Calculated properties

At the ωB97X-D3(BJ) level, an intermediate of the gas-phase ligand exchange MnCp2 + AlH3 → MnHCp + AlH2Cp (sextet, with both the old and the new bonds) shows a Mn-C bond length (bond that breaks during the reaction) of 2.40 Å, a Mn–C Mayer BO (bond cleaved in the reaction) of 0.75, an Al-H bond length (bond that breaks during the reaction) of 1.66 Å, an Al–H Mayer BO (bond cleaved in the reaction) of 0.55, a d(Mn–H) for the bond formed by the reaction of 1.80 Å and a Mayer bond order of the new Mn–H bond made by the reaction of 0.43.
At the ωB97X-D3(BJ) level, the gas-phase protolysis MnCp2 + HCl → MnCpCl + CpH (remark: a ground state's spin is unsure) shows a R_Mn–C (reacting bond in reactant 1) of 2.39 Å, a Mayer bond order of the reacting Mn-C bond in the first reactant of 1.41 and a Hirshfeld atomic charge on manganese in reactant 1 of 0.37 e.